Simulation summary

* clean Si(111)-2x2, adatom model, reaction SbCl3(g) → SbCl2* + Cl* (dissociative adsorption; SbCl2 goes to the Si rest atom and Cl to the Si adatom) at an adatom and the nearest rest atom (bare Si and bare Si), 1.54 nm² cell: r2SCAN+rVV10 (remark: other bonds change too) change in zero-point energy from the separated reactants to the product 0.01 eV
* Si0.5Ge0.5(100)-(2×1), with one H on each dimer atom, etch step (*Ge)(*Si)(*SiH)GeH + H2O2(g) → (*Ge)(*SiH)GeH(OH) + *Si(OH) (H2O2 breaking the Ge-Si back bond), at the Ge that starts bonded to H at 1.54, Si at 2.40, Si at 2.46 and Ge at 2.44 Å, whose 2.40 Å bond breaks, 1.22 nm² cell: r2SCAN+rVV10 (remark: one random arrangement of the alloy) ΔZPE_rxn (separated reactants → product) 0.05 eV
* β-Si$_3$N$_4$(0001) with surface densities of 6.0 NH$_2$/nm² and 6.0 NH/nm², etch step (*N)SiF3 + ClF3(g) → *N(ClF2) + SiF4(g) (ClF3 breaking the last Si-N back bond; once the site has reacted with 2 HF), 1.50 nm² cell: r2SCAN+rVV10 zero-point contribution to the reaction energy with reactants and products both at infinite separation -0.01 eV
* amorphous phase of Al$_3$O$_3$N, reaction Al-O + HCl → Al-Cl + H-O of one molecule with one Al-O bond, at one 1.95 Å bond picked for a low transition state, with the attacked Al bonded to 4 O and 1 N, and the leaving O to 3 Al at angles of 109° and 138° to the bond: r2SCAN+rVV10 (remark: a learned potential made the glass; other bonds change too; the molecule falls apart with no barrier) ZPE(products) − ZPE(free reactant molecule) − ZPE(empty glass) 0.17 eV
* (001) surface of monoclinic ZrO$_2$, hydroxylated with 7.5 bridging OH per nm², reaction O-H* + O-Zr(C5H5)(NMe2)2* → (O)2Zr(C5H5)(NMe2)* + HNMe2 (later ligand exchange; following O-H* + ZrCp(NMe2)3 → O-Zr(C5H5)(NMe2)2* + HNMe2; the grafted Zr is bonded to two O and one OH of the surface), 1.07 nm² cell: r2SCAN+rVV10 zero-point correction to ΔE$_{rxn}$ to the separated products -0.02 eV
* 4H-SiC(0001) surface with each topmost Si atom terminated by one H atom, etch step (*C)3Si• + Cl2(g) → (*C)3SiCl + Cl(g) (the dangling bond taking Cl from Cl2), 0.98 nm² cell: r2SCAN+rVV10 (remark: on the hexagonally stacked one of this polytype's two terraces; without the halogen atom's spin-orbit coupling) ZPE contribution to the overall reaction energy (reactants and products both separated) 0.02 eV